First-principles data

Within a thermal average over PBEsol's bands (fitted to HSE06's), ZrBaN2 in P4/nmm is found to have an electron conductivity mass m*_c from the HSE06 band structure of 0.303 m₀.

Within a thermal average over PBEsol's bands (fitted to HSE06's, with spin-orbit coupling), AgMg2InTe4 in I-42m is found to have an electron conductivity mass m*_c from the HSE06 band structure of 0.171 m₀.

MgBeSe2 in Pna21 (carriers: electrons) was studied in a thermal average over PBEsol's bands (fitted to HSE06's), where its electron conductivity mass m*_c from the HSE06 band structure equals 0.231 m₀.

WSe2 in R3m was studied in a thermal average over PBEsol's bands (fitted to HSE06's, with spin-orbit coupling), where its electron conductivity mass m*_c from the HSE06 band structure equals 0.410 m₀.